First-principles data

When a T-phase (P42/nmc) Hf₀.₅Zr₀.₅O₂ (112) film with 7 layers of metal ions and vacuum on both sides (Miller indices referred to a 3.6 × 3.6 × 5.2 Å cell, alternating Hf and Zr planes, clean surface) is calculated with r2SCAN+rVV10 (remark: not checked against measurements; it may have no barrier to the lower form; only metastable), the ⟨M–O⟩ bond length of 2-coordinated O at the lower-vacuum-level termination is 2.01 Å, the average Bader charge of O bonded to 2 cations at the surface with the lower vacuum level is -1.25 e, the ⟨M–O⟩ bond length of 3-coordinated O at the lower-vacuum-level termination is 2.11 Å and the average Bader charge of O bonded to 3 cations at the surface with the lower vacuum level is -1.31 e.